DFT results

B2 RuTi (space group Pm-3m), under biaxial strain of -2.4% in the (001) plane / PBE / density 8.762 g/cc / average distance from each atom to its closest neighbor 2.638 angstrom / shortest Ti nearest-neighbour distance 2.638 angstrom / longest Ti–neighbour distance in the first coordination sphere 2.638 angstrom / ε_⊥ (normal to the (001) plane) 1.450 %